Within r2SCAN+rVV10, CO2 on θ = 0.25 ML O (hcp hollows, 2×2) on Ru(0001) (0.99 intact molecules per nm²) is found to have a shortest bond from adsorbate O to surface Ru of 2.40 Å and a largest change in C-O bond length on adsorption of 0.012 Å.
Within r2SCAN+rVV10, tricarbonyl(2,3-dimethylbutadiene)ruthenium adsorbed on bare RuO2(110) (0.85 intact molecules per nm²) (remark: the slab's magnetism is unchecked; the slab's magnetism is probably much exaggerated) is found to have a shortest bond from adsorbate O to surface Ru of 2.11 Å, a shortest bond from adsorbate C to surface O of 1.29 Å, a largest change in Ru-C bond length on adsorption of 0.232 Å, a largest change in C-O bond length on adsorption of 0.125 Å and a largest change in C-C bond length on adsorption of -0.060 Å.